* MnNbB₃ (Cmcm): DFT-r2SCAN 44 component of the elastic stiffness tensor in Voigt notation 213 GPa, 55 component of the elastic stiffness tensor in Voigt notation 237 GPa, 66 component of the elastic stiffness tensor in Voigt notation 217 GPa
* thortveitite-type V₂Mn₂O₇: r2SCAN+U 11 component of the elastic stiffness tensor in Voigt notation 108 GPa, 12 component of the elastic stiffness tensor in Voigt notation 79.2 GPa, 13 component of the elastic stiffness tensor in Voigt notation 92.5 GPa, 22 component of the elastic stiffness tensor in Voigt notation 138 GPa, 23 component of the elastic stiffness tensor in Voigt notation 97.3 GPa, 33 component of the elastic stiffness tensor in Voigt notation 179 GPa
* Ga₇Ag₂ (P3̄1m): DFT-r2SCAN 11 component of the elastic stiffness tensor in Voigt notation 60.1 GPa, 12 component of the elastic stiffness tensor in Voigt notation 60.6 GPa, 13 component of the elastic stiffness tensor in Voigt notation 76.8 GPa, 33 component of the elastic stiffness tensor in Voigt notation 84.1 GPa, 44 component of the elastic stiffness tensor in Voigt notation 17.2 GPa, 15 component of the elastic stiffness tensor in Voigt notation 0.0 GPa
* GaInZn₂Sr (I4mm): DFT-r2SCAN 11 component of the elastic stiffness tensor in Voigt notation 107 GPa, 12 component of the elastic stiffness tensor in Voigt notation 13.1 GPa, 13 component of the elastic stiffness tensor in Voigt notation 39.5 GPa, 33 component of the elastic stiffness tensor in Voigt notation 91.3 GPa, 44 component of the elastic stiffness tensor in Voigt notation 22.8 GPa, 66 component of the elastic stiffness tensor in Voigt notation 25.5 GPa
* C₁₄H₁₆CoN₆O₄S₂ (P1̄): r2SCAN+rVV10 45 component of the elastic stiffness tensor in Voigt notation 0.8 GPa, 46 component of the elastic stiffness tensor in Voigt notation 3.2 GPa, 56 component of the elastic stiffness tensor in Voigt notation -0.8 GPa
* Ti5FeIr4 (P4/mmm): DFT-r2SCAN 11 component of the elastic stiffness tensor in Voigt notation 357 GPa, 12 component of the elastic stiffness tensor in Voigt notation 107 GPa, 13 component of the elastic stiffness tensor in Voigt notation 161 GPa, 33 component of the elastic stiffness tensor in Voigt notation 337 GPa, 44 component of the elastic stiffness tensor in Voigt notation 80.2 GPa, 66 component of the elastic stiffness tensor in Voigt notation 77.2 GPa
* BiCa₂SbO₆ (R3): DFT-r2SCAN 15 component of the elastic stiffness tensor in Voigt notation -12.1 GPa
* AgPt₂PdSc₄ (R3̄m): DFT-r2SCAN 11 component of the elastic stiffness tensor in Voigt notation 187 GPa, 12 component of the elastic stiffness tensor in Voigt notation 101 GPa, 13 component of the elastic stiffness tensor in Voigt notation 95.4 GPa, 33 component of the elastic stiffness tensor in Voigt notation 191 GPa, 44 component of the elastic stiffness tensor in Voigt notation 35.4 GPa, 14 component of the elastic stiffness tensor in Voigt notation -7.2 GPa
* ZnPt₆W (P4/mmm): DFT-r2SCAN 11 component of the elastic stiffness tensor in Voigt notation 361 GPa, 12 component of the elastic stiffness tensor in Voigt notation 206 GPa, 13 component of the elastic stiffness tensor in Voigt notation 213 GPa, 33 component of the elastic stiffness tensor in Voigt notation 347 GPa, 44 component of the elastic stiffness tensor in Voigt notation 120 GPa, 66 component of the elastic stiffness tensor in Voigt notation 127 GPa
* Zn₃RuNb₂ (P6₃/mmc): DFT-r2SCAN 11 component of the elastic stiffness tensor in Voigt notation 269 GPa, 12 component of the elastic stiffness tensor in Voigt notation 154 GPa, 13 component of the elastic stiffness tensor in Voigt notation 115 GPa, 33 component of the elastic stiffness tensor in Voigt notation 282 GPa, 44 component of the elastic stiffness tensor in Voigt notation 96.2 GPa
* RhScO₃ (P2₁/c): DFT-r2SCAN 44 component of the elastic stiffness tensor in Voigt notation 64.2 GPa, 55 component of the elastic stiffness tensor in Voigt notation 70.3 GPa, 66 component of the elastic stiffness tensor in Voigt notation 64.1 GPa, 15 component of the elastic stiffness tensor in Voigt notation 27.7 GPa, 25 component of the elastic stiffness tensor in Voigt notation 20.7 GPa, 35 component of the elastic stiffness tensor in Voigt notation 15.5 GPa
* Sn₂Cu₂YCa (P3̄m1): DFT-r2SCAN 11 component of the elastic stiffness tensor in Voigt notation 148 GPa, 12 component of the elastic stiffness tensor in Voigt notation 37.1 GPa, 13 component of the elastic stiffness tensor in Voigt notation 38.8 GPa, 33 component of the elastic stiffness tensor in Voigt notation 65.6 GPa, 44 component of the elastic stiffness tensor in Voigt notation 35.0 GPa, 14 component of the elastic stiffness tensor in Voigt notation 6.3 GPa
* Ti₃CrSe₆ (R3̄): DFT-r2SCAN 15 component of the elastic stiffness tensor in Voigt notation -4.4 GPa
* RhNi₂Ti₃ (P2/m): DFT-r2SCAN 44 component of the elastic stiffness tensor in Voigt notation 62.8 GPa, 55 component of the elastic stiffness tensor in Voigt notation 62.5 GPa, 66 component of the elastic stiffness tensor in Voigt notation 31.0 GPa, 15 component of the elastic stiffness tensor in Voigt notation -25.3 GPa, 25 component of the elastic stiffness tensor in Voigt notation 21.3 GPa, 35 component of the elastic stiffness tensor in Voigt notation -2.3 GPa
* RuWV₂ (Fm3̄m): DFT-r2SCAN 11 component of the elastic stiffness tensor in Voigt notation 501 GPa, 12 component of the elastic stiffness tensor in Voigt notation 153 GPa, 44 component of the elastic stiffness tensor in Voigt notation 104 GPa
* Np₃NaK₄O₁₂ (Im3̄m): DFT-r2SCAN 11 component of the elastic stiffness tensor in Voigt notation 171 GPa, 12 component of the elastic stiffness tensor in Voigt notation 37.3 GPa, 44 component of the elastic stiffness tensor in Voigt notation 31.2 GPa
* Ir₂TiZrCa (I4̄m2): DFT-r2SCAN 11 component of the elastic stiffness tensor in Voigt notation 152 GPa, 12 component of the elastic stiffness tensor in Voigt notation 123 GPa, 13 component of the elastic stiffness tensor in Voigt notation 104 GPa, 33 component of the elastic stiffness tensor in Voigt notation 205 GPa, 44 component of the elastic stiffness tensor in Voigt notation 31.1 GPa, 66 component of the elastic stiffness tensor in Voigt notation 51.5 GPa
* Cs2Be2S3 (C2/c): r2SCAN+rVV10 11 component of the elastic stiffness tensor in Voigt notation 43.8 GPa, 12 component of the elastic stiffness tensor in Voigt notation 7.9 GPa, 13 component of the elastic stiffness tensor in Voigt notation 14.3 GPa, 22 component of the elastic stiffness tensor in Voigt notation 33.2 GPa, 23 component of the elastic stiffness tensor in Voigt notation 14.4 GPa, 33 component of the elastic stiffness tensor in Voigt notation 26.0 GPa
* CrNiRhPt (Pmmm): DFT-r2SCAN 44 component of the elastic stiffness tensor in Voigt notation 134 GPa, 55 component of the elastic stiffness tensor in Voigt notation 155 GPa, 66 component of the elastic stiffness tensor in Voigt notation 144 GPa
* Sn3Te (P4/mmm): r2SCAN+rVV10 11 component of the elastic stiffness tensor in Voigt notation 90.9 GPa, 12 component of the elastic stiffness tensor in Voigt notation 61.9 GPa, 13 component of the elastic stiffness tensor in Voigt notation 5.1 GPa, 33 component of the elastic stiffness tensor in Voigt notation 140 GPa, 44 component of the elastic stiffness tensor in Voigt notation 16.6 GPa, 66 component of the elastic stiffness tensor in Voigt notation 64.1 GPa
* La6YIn (P4/mmm): DFT-r2SCAN 11 component of the elastic stiffness tensor in Voigt notation 45.1 GPa, 12 component of the elastic stiffness tensor in Voigt notation 19.3 GPa, 13 component of the elastic stiffness tensor in Voigt notation 22.0 GPa, 33 component of the elastic stiffness tensor in Voigt notation 48.7 GPa, 44 component of the elastic stiffness tensor in Voigt notation 25.1 GPa, 66 component of the elastic stiffness tensor in Voigt notation 23.8 GPa
* Ti3CS (Cmcm): DFT-r2SCAN 11 component of the elastic stiffness tensor in Voigt notation 351 GPa, 12 component of the elastic stiffness tensor in Voigt notation 103 GPa, 13 component of the elastic stiffness tensor in Voigt notation 98.2 GPa, 22 component of the elastic stiffness tensor in Voigt notation 249 GPa, 23 component of the elastic stiffness tensor in Voigt notation 111 GPa, 33 component of the elastic stiffness tensor in Voigt notation 357 GPa
* CuH₁₀C₁₀P₂O₂I (C2): r2SCAN+rVV10 11 component of the elastic stiffness tensor in Voigt notation 19.9 GPa, 12 component of the elastic stiffness tensor in Voigt notation 10.2 GPa, 13 component of the elastic stiffness tensor in Voigt notation 9.4 GPa, 22 component of the elastic stiffness tensor in Voigt notation 17.0 GPa, 23 component of the elastic stiffness tensor in Voigt notation 9.6 GPa, 33 component of the elastic stiffness tensor in Voigt notation 19.4 GPa
* CaMgP2Se6 (R3): r2SCAN+rVV10 15 component of the elastic stiffness tensor in Voigt notation 3.7 GPa
* PtY₂CaO₆ (P2₁/c): DFT-r2SCAN 46 component of the elastic stiffness tensor in Voigt notation 3.1 GPa
* ordered Hf₀.₅Zr₀.₅Co (Fm3̄m): DFT-r2SCAN 11 component of the elastic stiffness tensor in Voigt notation 249 GPa, 12 component of the elastic stiffness tensor in Voigt notation 88.6 GPa, 44 component of the elastic stiffness tensor in Voigt notation 73.0 GPa
* GaRuFeV (F4̄3m): DFT-r2SCAN 11 component of the elastic stiffness tensor in Voigt notation 338 GPa, 12 component of the elastic stiffness tensor in Voigt notation 122 GPa, 44 component of the elastic stiffness tensor in Voigt notation 127 GPa
* LaB3O6 (P21/c): DFT-r2SCAN 11 component of the elastic stiffness tensor in Voigt notation 372 GPa, 12 component of the elastic stiffness tensor in Voigt notation 71.4 GPa, 13 component of the elastic stiffness tensor in Voigt notation 103 GPa, 22 component of the elastic stiffness tensor in Voigt notation 380 GPa, 23 component of the elastic stiffness tensor in Voigt notation 107 GPa, 33 component of the elastic stiffness tensor in Voigt notation 330 GPa
* Ca4RhCu (C2/c): DFT-r2SCAN 11 component of the elastic stiffness tensor in Voigt notation 61.5 GPa, 12 component of the elastic stiffness tensor in Voigt notation 13.4 GPa, 13 component of the elastic stiffness tensor in Voigt notation 19.2 GPa, 22 component of the elastic stiffness tensor in Voigt notation 56.8 GPa, 23 component of the elastic stiffness tensor in Voigt notation 19.1 GPa, 33 component of the elastic stiffness tensor in Voigt notation 63.0 GPa
* Zn₃Cu₂Ti (P4/mmm): DFT-r2SCAN 11 component of the elastic stiffness tensor in Voigt notation 173 GPa, 12 component of the elastic stiffness tensor in Voigt notation 94.1 GPa, 13 component of the elastic stiffness tensor in Voigt notation 114 GPa, 33 component of the elastic stiffness tensor in Voigt notation 157 GPa, 44 component of the elastic stiffness tensor in Voigt notation 104 GPa, 66 component of the elastic stiffness tensor in Voigt notation 71.0 GPa
* Ni₅YP₂ (Immm): DFT-r2SCAN 11 component of the elastic stiffness tensor in Voigt notation 266 GPa, 12 component of the elastic stiffness tensor in Voigt notation 114 GPa, 13 component of the elastic stiffness tensor in Voigt notation 129 GPa, 22 component of the elastic stiffness tensor in Voigt notation 364 GPa, 23 component of the elastic stiffness tensor in Voigt notation 93.8 GPa, 33 component of the elastic stiffness tensor in Voigt notation 295 GPa
* AlTi₂N (R3m): DFT-r2SCAN 11 component of the elastic stiffness tensor in Voigt notation 340 GPa, 12 component of the elastic stiffness tensor in Voigt notation 72.1 GPa, 13 component of the elastic stiffness tensor in Voigt notation 88.0 GPa, 33 component of the elastic stiffness tensor in Voigt notation 319 GPa, 44 component of the elastic stiffness tensor in Voigt notation 130 GPa, 14 component of the elastic stiffness tensor in Voigt notation -9.6 GPa